Calculated properties

Compound & Method & Remark & Ec − EF at the interface [eV] & EF − Ev at the interface [eV] \\
\hline
film of orthorhombic Pd3S(001) on monoclinic ZrSe3(001) & r2SCAN+rVV10 with HSE06 band edges & this method failed a lab check: a barrier's change between two metals on one substrate & 0.17 & 0.78 \\
NbH2 on Ge(110) & r2SCAN with HSE06 band edges & this method failed its lab check & 0.52 & 0.13 \\